DFT results

crystal; case; method; remark; segregation energy, E(La at site) − E(La at slab centre) [eV per La]
antipolar o-Hf₀.₅Zr₀.₅O₂ (001) film (Pbca, freestanding, 6 cation layers thick); indices on the 10.0×5.2×5.1 Å cell, Hf/Zr in alternate planes, no passivation, 2 La_Hf and 1 V_O per 53 Å² supercell, dopants directly beneath the surface cation layer; LDA on r2SCAN+rVV10 geometries; "the same calculation in r2SCAN+rVV10 missed its lab check; the doped film is only metastable with the dopants in the middle"; -0.661
unsupported (110) slab of rutile GeO₂ (space group P42/mnm) containing 6 cation layers; 2×1 lateral cell (36 Å²), no adsorbates, 2 substitutional La at Ge sites and 1 V_O, dopants in the subsurface cation layer; r2SCAN+rVV10; this method missed its lab check; -0.058
polar o-phase (Pca21) ZrO₂ (001) film with 6 layers of metal ions and vacuum on both sides; c-axis polarization, 1×2 cell (53 Å²) containing 1 O vacancy and 2 La in place of Zr, the dopants in the outermost cation plane on the P+ side, with 2 OH⁻ adsorbed on P+ and 2 H⁺ on P−; r2SCAN+rVV10; "this method missed its lab check; the doped film is only metastable with the dopants in the middle; includes a rearrangement of a face with the dopants in the middle"; -0.870